Calculated properties

hybrid DFT (HSE06) predicts that Cr on Ge's site in rutile GeO2 [P42/mnm] (charge +1, spin 1/2, about D2h symmetry, nucleus: O with 3 Ge at 1.87 to 1.92 Å, 3.34 Å from the atom with the most spin, mean of 4 alike) has an a_iso(¹⁷O) of -0.66 MHz, a uniaxial hyperfine constant b of the oxygen-17 nucleus (A∥ = a + 2b) of -0.20 MHz, an e²qQ/h for ¹⁷O of 7.98 MHz, a quadrupole asymmetry parameter of 0.04, a net unpaired spin inside the atomic Voronoi polyhedron of -0.002 electrons and a Np↑ − Np↓ in the atom's PAW sphere of -0.002 electrons.
r2SCAN ΔSCF on r2SCAN+rVV10 geometries gives a C atom (bonded to 2 H and C, and to 3 W of the surface; one of 2 alike) of intact adsorbed (2,4-dimethylpentadienyl)(ethylcyclopentadienyl)ruthenium on bare W(110) (coverage 0.88 per nm²) (remark: its lab check passed, but had no case like this; partly dissociated, with a bond stretched by over 18%) a binding energy of the C 1s photoemission line (zero at the Fermi level, calibrated using one measured line) of 284.47 eV.